Simulation summary

We ran r²SCAN+U on Ba2InUO6 [I4/m] and found that its E_form is -3.1 eV atom⁻¹.